DFT results

Calculations on K3HoP2O8(10-1) [P2_1/m, monoclinic] (3 O termination above K, from the bulk band edges) with hybrid DFT (HSE06) (remark: 4f levels left out) yield a VBM depth below vacuum of 6.46 eV.

With hybrid DFT (HSE06), we obtain for AlMnSi(001) [I4mm, tetragonal] (Al termination above Mn, from the bulk band edges) a VBM depth below vacuum of 4.12 eV.

With hybrid DFT (HSE06), we obtain for Mn2Sr3O8(01-12) [R-3m, rhombohedral] (O termination above Sr, O and Mn, from the bulk band edges) a VBM depth below vacuum of 6.27 eV.

Calculations on InLa3O6(100) [Cmc2_1, orthorhombic] (half a plane of O termination above La, half a plane of O and LaInO2, from the bulk band edges) with hybrid DFT (HSE06) yield a VBM depth below vacuum of 6.36 eV.

With r2SCAN+U, we obtain for UCaLiF8(110) [I-4, tetragonal] (F termination above Ca, from the bulk band edges) a VBM depth below vacuum of 7.83 eV.

With DFT (r2SCAN), we obtain for Bi2Pt4Ti3Sb2(001) [I-42m, tetragonal] (half a plane of Pt termination above Sb, from the bulk band edges) a VBM depth below vacuum of 4.46 eV.

With hybrid DFT (HSE06), we obtain for LaCO(11-1) [C2/m, monoclinic] (O termination above C, from the bulk band edges) a VBM depth below vacuum of 6.31 eV.

With hybrid DFT (HSE06), we obtain for the (13-1) surface of Ag2Cr2GeS6 [C2/m] (ending in 3 S over Ag2Cr2Ge, from the bulk band edges) a VBM depth below vacuum of 6.31 eV.